[MS-PBEl] LaIrGe (P213), (001) surface, 6.5 Å film (remark: doubtful: it includes the strain energy of another functional's geometry): γ_surf = 1.25 J/m^2
[r2SCAN+SOC] TiTaMo2 (P4mm), (110) surface, 8.9 Å film (remark: doubtful: it includes the strain energy of another functional's geometry): γ_surf = 2.56 J/m^2
[mBEEF] (11-20)-oriented trigonal MgZnS2 surface (P3m1), 7.8 Å thick film (remark: doubtful: it includes the strain energy of another functional's geometry): γ_surf = 0.49 J/m^2
[r2SCAN+SOC] (110)-oriented tetragonal HfZr2TiN4 surface (P4mm), 6.7 Å thick film (remark: doubtful: it includes the strain energy of another functional's geometry): γ_surf = 1.51 J/m^2
[LDA] SrW2O6 (C2/m), (010) surface, 13.2 Å film (remark: doubtful: it includes the strain energy of another functional's geometry): γ_surf = 1.30 J/m^2
[vdW-DF-C09] (010)-oriented orthorhombic SrAg2InGa surface (Imm2), 8.9 Å thick film (remark: doubtful: it includes the strain energy of another functional's geometry): γ_surf = 1.04 J/m^2
[r2SCAN] (10-10)-oriented trigonal Ag2CrO2 surface (P-3m1), 7.6 Å thick film: γ_surf = 1.21 J/m^2
[HSE06] (110)-oriented orthorhombic LaPt3Al2 surface (Cmcm), 12.7 Å thick film (remark: doubtful: it includes the strain energy of another functional's geometry): γ_surf = 1.51 J/m^2